Compound & Space group & Method & Result \\
\hline
Al$_{2}$CuCa & #63 & DFT (r2SCAN) & abs. cross section per particle volume (small sphere in water, 400–700 nm) 15 μm²/μm³; abs. cross section per particle volume (small sphere in water, 700–1350 nm) 6.5 μm²/μm³ \\
KGdB$_{4}$H$_{16}$ & #14 & DFT (r2SCAN) & hole effective mass along b 1.2 mₑ; hole effective mass along [001] 1.4 mₑ; hole effective mass along a* 9.3 mₑ \\
CrLaOS$_{2}$ & #62 & DFT (r2SCAN) & bulk modulus K 98 GPa \\
Sn$_{12}$Zn$_{4}$Ba & #204 & DFT (r2SCAN) & V/N 26 Å3/atom \\